Calculated properties

Formula; Symmetry; Theory; Remark; Result
neodymium oxytungstate; P212121, No. 19; r2SCAN meta-GGA; -; "neodymium 5d occupation number per atom 1.1; barycentre of the filled part of the Nd 5d band referenced to the valence band edge Ev -2.55 eV; tungsten 5d occupation number per atom 3.0; barycentre of the filled part of the W 5d band referenced to the valence band edge Ev -4.05 eV; oxygen 2p occupation number per atom 4.9; barycentre of the filled part of the O 2p band referenced to the valence band edge Ev -1.94 eV"
Mg2PdSi2; C2/m, No. 12; r2SCAN meta-GGA; -; "ε′(633 nm) 6.3; absorptive part ε2 of the complex permittivity for 633 nm light 14"
La2Pd4Ga3Sb; P-4m2, No. 115; r2SCAN meta-GGA; -; "lightness in the CIE L*a*b* color space 81; a* value -2; b* value 18; chroma in the CIE L*a*b* colour space 18"
TiMn2 Laves phase; -; r2SCAN meta-GGA; -; "titanium 3d occupation number per atom 2.9; centre of gravity of the occupied Ti 3d states with respect to the Fermi energy -1.46 eV; manganese 3d occupation number per atom 5.7; centre of gravity of the occupied Mn 3d states with respect to the Fermi energy -2.71 eV"
MnCr2MoO8; Cmmm; r²SCAN+U; -; "G 111 GPa; Young modulus 286 GPa; ν 0.29; crystallographic density Dx 5.29 g/cm^3; incompressibility K 228 GPa; Ranganathan–Ostoja-Starzewski anisotropy index 2.1"
Nd2V2O4(SeO3)4·H2O; C2/c; r2SCAN meta-GGA; -; electron effective mass 16.00 m₀
V4SnC2Sb; P-6m2, No. 187; r2SCAN meta-GGA; -; "ε′(633 nm) -1.5; absorptive part ε2 of the complex permittivity for 633 nm light 17"
La2Pt3Zn4Ga; P-4m2, No. 115; r2SCAN meta-GGA; -; bulk modulus K 108 GPa
HfCoAs; Pnma, No. 62; r2SCAN meta-GGA; metallic, and in good metals electrons carry most of the heat; "bulk modulus divided by modulus of rigidity 1.92; speed of sound (longitudinal) 5.27 km s⁻¹; transverse elastic wave velocity vt 2.92 km s⁻¹; Debye velocity 3.25 km s⁻¹; TD 396 K; minimum lattice thermal conductivity 1.0 W m⁻¹ K⁻¹"
YMnRhSi2; I-4m2, No. 119; r2SCAN meta-GGA; metallic, and in good metals electrons carry most of the heat; "bulk modulus divided by modulus of rigidity 1.62; speed of sound (longitudinal) 6.33 km s⁻¹; transverse elastic wave velocity vt 3.69 km s⁻¹; Debye velocity 4.09 km s⁻¹; TD 479 K; minimum lattice thermal conductivity 1.2 W m⁻¹ K⁻¹"
RbPuGeSe3; P21/m, No. 11; r²SCAN+rVV10 shifted to the HSE06 gap; -; "refractive index at 589 nm at 17° to the c axis 2.51; n (λ = 589 nm, E at 35° to a) 2.92; refractive index along the b axis at 589 nm 3.29"
Ba3Fe2NpO9; P-3m1; HSE06 hybrid DFT; -; calculated smallest valence-to-conduction band separation at the same k-point 3.73 eV